DFT results

Sr-Cu-Al compound SrCu2Al3 (space group P6/mmm, No. 191) by DFT-HSE06 (remark: doubtful: it includes the strain energy of another functional's geometry) → formation energy -0.30 eV per atom
Cs2TeO4 (space group I-42m) by DFT (LDA) → electron effective mass 0.73 electron masses
YTiNO2 (space group I212121, No. 24) by DFT-PBEsol → hole mass (harmonic mean over directions) 0.857 m_e, shear modulus (Hill average) 100.0 GPa, Young's modulus (Hill average) 257.6 GPa, Poisson's ratio (Hill average) 0.288, longitudinal speed of sound in a polycrystal 7.905 km/s
Ta-Rh-Ni compound TaRh2Ni (space group P4/mmm, No. 123) by DFT-PBEsol → formation energy -0.54 eV per atom
Ga2AlNP2 (space group Imm2, No. 44), ε_biax = -2% in the (001) plane by DFT (LDA) → energy relative to the unstrained cell 7.405 meV/atom, mean in-plane stress, positive in tension -3.664 GPa
CsKPt3Se4 (space group Fmm2) by DFT-HSE06 → mean distance from Cs to its 15 nearest neighbours 3.941 Å
NaCl-type sodium bromide, -2% [110] uniaxial strain by GW (G0W0@PBE) → calculated band gap 6.72 eV; vs experiment: unstrained NaBr (Fm-3m): band gap 7.7 eV (single crystal)
ordered RuGa0.5Al0.5 (space group Fm-3m, No. 225), at the lattice parameters of Co2GaAl by DFT-HSE06 → density of states within about 0.2 eV of the Fermi level 0.509 states/eV per atom, mean Fermi velocity 7.519 10⁵ m/s
Y-Ti-In compound Y2TiIn2 (space group Immm, No. 71) by PBEsol+SOC (remark: doubtful: a missing or small moment may come from starting with too little spin, or none) → density of states within about 0.2 eV of the Fermi level 1.426 states/eV per atom, largest spin moment on one atom 0.001 μB
ordered CrTe0.75Se1.25 (space group R3, No. 146) by PBEsol+DMFT → calculated band gap 0.00 eV
barium cadmium selenide BaCdSe2 (space group P63/mmc, No. 194) by DFT-r2SCAN → formation energy -1.43 eV per atom
Ag-Cu-Zn compound Ag2Cu3Zn (space group P4/mmm, No. 123) by PET-OMat-S (machine-learned potential) → bulk modulus 111 GPa
Pt-Cu-Al compound Pt3CuAl2 (space group P4/mmm, No. 123) by MACE-MPA-0 (machine-learned potential) (remark: doubtful: the cell is unstable against strain in DFT) → elastic constant C11 145.2 GPa, elastic constant C12 215.7 GPa, elastic constant C13 166.5 GPa, elastic constant C33 310.0 GPa, elastic constant C44 76.27 GPa
AlB2-type scandium diboride (space group P6/mmm, No. 191), uniaxial [0001] strain of +3%, laterally clamped by SevenNet-0 (machine-learned potential) → lowest optical phonon at the zone centre (negative if imaginary) 293.1 cm⁻¹
Al2GaSb3 (space group R3) by optB88-vdW → volume 30.3 Å³ per atom
Li2Tl2STe3 (space group C2, No. 5), ε_biax = +0.5% in the (001) plane by DD-r2SCANH+SOC → calculated band gap 1.37 eV
Ti-W-Zn compound Ti3WZn2 (space group P4/mmm, No. 123), at the lattice parameters of Ti3WAl2 by DFT-PBEsol → resistivity from phonons at 300 K (in the basal plane) 30.49 μΩ cm, resistivity from phonons at 300 K (along c) 88.02 μΩ cm, electron-phonon coupling constant λ 0.395, electrons' mean free path at 300 K 3.744 nm
Hf-Nb compound HfNb4 (space group Fmmm, No. 69) by DFT-HSE06 → volume 18.7 Å³ per atom
AlIn2Se2S2 (space group C2/m, No. 12) by DFT-r2SCAN (remark: without LO-TO splitting) → highest zone-center phonon 267 cm⁻¹
alpha-iron disilicide, +1% [001] uniaxial strain by DFT (LDA) (remark: without LO-TO splitting) → highest zone-center phonon 542 cm⁻¹
Ag-Au compound AgAu (space group Pmma, No. 51) by DFT-PBEsol → calculated band gap 0.00 eV
rubidium gold silver selenide Rb2AuAgSe2 (space group C2/m, No. 12) by GW (G0W0@HSE06) → calculated smallest direct gap 3.123 eV
Sn2TeSe2S4 (space group C2, No. 5) by HSE06+D3(BJ) → bulk modulus 39 GPa
potassium lithium fluoride KLi5F6 (space group C2/m, No. 12) by DFT-r2SCAN → volume 10.1 Å³ per atom
tricalcium tungstate (space group C2/m, No. 12) by AK13 (remark: doubtful) → hole mass (harmonic mean over directions) 6.404 m_e
MnGaGe (space group Fmmm) by AM05 (remark: doubtful: the result may owe much to the strain of another method's geometry) → largest spin moment on one atom 2.312 μB; vs experiment: MnGaGe (Cu2Sb type, P4/nmm): ordered moment 1.66 μB (for Mn, M(I) site)
scandium copper selenide ScCuSe2 (space group R-3m, No. 166) by DFT-PBEsol (remark: without LO-TO splitting) → highest zone-center phonon 331 cm⁻¹
Pb2SnS2Te (space group P-3m1, No. 164), -1.2% [0001] uniaxial strain by SCAN → calculated band gap 0.25 eV
Hf2BTe (space group R-3m, No. 166) by DFT-PBEsol → formation energy -0.74 eV per atom
AgGa3As2S2 (space group P-4m2, No. 115), at the lattice parameters of AgGa3As2Se2 by DFT-HSE06 (remark: without LO-TO splitting) → highest zone-center phonon 317 cm⁻¹
Ba-Ga compound BaGa (space group R-3m, No. 166), -1.5% [11-20] uniaxial strain by DFT-PBEsol (remark: without LO-TO splitting) → highest zone-center phonon 219 cm⁻¹
RbLiGa2S4 (space group I-4) by DFT-r2SCAN → volume 23.8 Å³ per atom